Calculated properties

When Y substituting for Ta (site 3 of 3) in TaSe2 (P-6m2) (6.25% Y) is calculated with WC (remark: doubtful: the cells may differ in a second way, such as a distortion that only some of them made, so their differences needn't come from the stated change), the density of states within about 0.4 eV of the Fermi level is 0.604 states/eV per atom.
We ran HSE06 on a (11-20) slab of VScB4 (approximately 8 Å thick) and found that its density of states within about 0.2 eV of the Fermi level is 0.252 states/eV per atom.
We ran SOGGA on neutral Mg_{i} in ZnMgRb2F6 (P4/mmm) (supercell size: 30 atoms, reference: pure elements) (remark: doubtful: it includes the strain energy of another functional's geometry) and found that its formation energy is 1.48 eV.
We ran PBEsol on Sc3Mg5 (Cmmm) and found that its density of states within about 0.4 eV of the Fermi level is 0.886 states/eV per atom.
When NbHf4N4 (I4/m) is calculated with r2SCAN, the volume is 12.6 Å³ per atom.
When neutral V_{Mg} (site 2 of 2) in SnMg4SiO8 (P3m1) (supercell size: 42 atoms, reference: pure elements) is calculated with SCAN (remark: doubtful: it includes the strain energy of another functional's geometry), the formation energy is 10.79 eV.
We ran rev-vdW-DF2 on the (11-20) surface of In3GaAs4 (P3m1) (8.4 Å film) and found that its ionization energy is 5.22 eV.
When Al_{Sn} in SnAg2Mg (P4/mmm) (1 in every 8 substituted) is calculated with vdW-DF, the density of states within about 0.4 eV of the Fermi level is 0.301 states/eV per atom.
We ran PBEsol on Ni substituting for Co (next to 6 Ge and 3 Hf) in HfCoGe (P-62c) (1 in 12) and found that its lattice constant a is 6.632 Å, its lattice constant c is 6.940 Å, its mean distance from the doped site to its 9 nearest neighbours is 2.540 Å and its change in volume per atom is 0.203 %.
When AlCo2Si2 (P-3m1) is calculated with PBEsol, the density of states within about 0.4 eV of the Fermi level is 0.348 states/eV per atom.
When the Ga4BP5(11-20) surface (R3m) (slab thickness = 5.6 Å) is calculated with PBEsol, the surface energy is 0.76 J/m².
When Al_{Zn} in Zn3Co2Sc3 (P31m) (1 in every 9 substituted) is calculated with PBEsol, the density of states within about 0.4 eV of the Fermi level is 0.802 states/eV per atom.
We ran PBEsol on Sc2Au2Zn3 (C2/m) and found that its lowest optical phonon at the zone centre (negative if imaginary) is 59.03 cm⁻¹.
We ran PBEsol on Cr substituting for In (11-fold site) in Ni2In3 (P-3m1) (1 in 18) and found that its substitution energy is 1.51 eV.
When Cr_{Ru} in FeSi-type RuSi (P213) (1 in every 16 substituted) is calculated with LDA, the substitution energy is 0.85 eV.
We ran r2SCAN-L on neutral V_{Pt} (8-fold site) in NiPt4La (P-31m) (36-atom host supercell) and found that its density of states within about 0.4 eV of the Fermi level is 0.772 states/eV per atom.
We ran r2SCAN+SOC on Ti4C2SSe (P-6m2) and found that its density of states within about 0.4 eV of the Fermi level is 0.312 states/eV per atom.
We ran BEEF-vdW on a (100) film of Co3PtNi2 (about 11 Å thick (on the ordered crystal's own axes), with Fe for the outermost Ni) and found that its work function is 4.49 eV.
We ran HSE06 on the (100) surface of CaPd2GaGe (P4/nmm) (6.2 Å film) and found that its density of states within about 0.2 eV of the Fermi level is 0.552 states/eV per atom.
We ran r2SCAN on the Pt5Ge2(1 1 0) surface (C2/c) (slab thickness = 9.9 Å) and found that its mean distance to the nearest neighbour is 2.436 Å, its distance between the film's outermost nuclei is 8.501 Å and its shortest distance between two atoms is 2.361 Å.
We ran HSE06 on Nb substituting for Si in high-pressure clinoenstatite (MgSiO3) (C2/c) (1 in 8) and found that its substitution energy is 2.44 eV.
We ran r2SCAN on GaHf3O (Cmcm) and found that its density of states within about 0.4 eV of the Fermi level is 0.467 states/eV per atom.
When a neutral Cu vacancy in K3Cu3As2 (R-3m) (32-atom cell, from the pure elements) is calculated with PET-OMat-S+D3(BJ) (machine-learned potential), the formation energy is 0.53 eV.
We ran r2SCAN+rVV10 on a neutral Pb vacancy in Pb2FeTaO6 (Amm2) (30-atom cell, from the pure elements) (remark: not the ground state; doubtful: it includes the strain energy of another functional's geometry) and found that its formation energy is 3.53 eV.
We ran HSE06 on Al substituting for Cu in CuO (I4/m) (1 in 16) and found that its substitution energy is -6.19 eV.
When a (100) film of Fe3Ir (about 8 Å thick ({0001} on the underlying hexagonal axes)) is calculated with PBEsol (remark: doubtful), the lattice constant a is 4.387 Å, the lattice constant b is 5.029 Å, the mean distance to the nearest neighbour is 2.460 Å and the height between the outermost atoms is 6.053 Å.
We ran PBEsol on Sr2Ni3 (P-3m1) and found that its volume is 24.2 Å³ per atom.
We ran r2SCAN on a (110) film of MgAuIn (about 9 Å thick, with Ag for the outermost Au) and found that its density of states within about 0.2 eV of the Fermi level is 0.377 states/eV per atom.
We ran r2SCAN on GdNiAl (P-62m) and found that its formation energy is -0.55 eV per atom.
When the (110) surface of GdPtSi (I41md) (5.8 Å film) is calculated with HSE06, the work function is 3.75 eV.
We ran GW (G₀W₀@r2SCAN) on SnZnSi2O7 (C2/c) and found that its computed widest gap near the Fermi level is 5.594 eV and its computed gap between filled and empty levels is 5.594 eV.
When Al4Ni3Co (Cmmm) is calculated with HSE06, the density of states within about 0.4 eV of the Fermi level is 0.226 states/eV per atom, the spin polarisation near the Fermi level is -4.33 % and the largest spin moment on one atom is 1.450 μB.